formula & space group & system & method & remark & strong-absorption edge at α = 10 × 10⁴ cm⁻¹ [eV] & power reflection coefficient at 589 nm [%] & refractive index n (λ = 589 nm) & imaginary refractive index (589 nm) & refractive index n (λ = 193 nm) & imaginary refractive index (193 nm) \\
\hline
BaGa$_{4}$O$_{7}$ & Pmn2$_{1}$ & - & DFT-r2SCAN & - & 4.571 & 8.959 & 1.854 & 0.000 & 2.045 & 0.454 \\
Pd$_{2}$PtHg$_{2}$O$_{8}$ & C2/m & - & HSE12 & - & 3.048 & 23.19 & 2.858 & 0.000 & 2.241 & 2.131 \\
Föppl-structure lithium peroxide & - & +0.75% uniaxial strain along [1-100] & DFT-PBEsol & - & 4.145 & 10.92 & 1.986 & 0.029 & 1.831 & 0.016 \\
LiBi$_{2}$NbO$_{6}$ & R3 & R3 order with 71% unlike pairs & HSE12s & doubtful: a label or description may not fit the structure that was computed & 4.362 & 18.25 & 2.492 & 0.000 & 2.709 & 1.722 \\
Pb2HfSnO6 & P4/mmm & - & TASK & - & 4.849 & 14.42 & 2.224 & 0.000 & 2.208 & 1.345 \\
HfZrMo$_{4}$O$_{16}$ & C2 & +1% biaxial strain in the (001) plane, other dimensions held & DFT-PBEsol & - & 3.320 & 19.60 & 2.589 & 0.000 & 2.127 & 1.263 \\
Li$_{4}$SnSiS$_{6}$ & P1 & +1.5% uniaxial strain along [100] & DFT-PBEsol & - & 2.715 & 19.50 & 2.582 & 0.000 & 2.270 & 1.496 \\
Tl$_{3}$SO$_{3}$F$_{3}$ & R3 & - & DFT-r2SCAN & - & 2.478 & 11.87 & 2.051 & 0.000 & 1.988 & 0.649 \\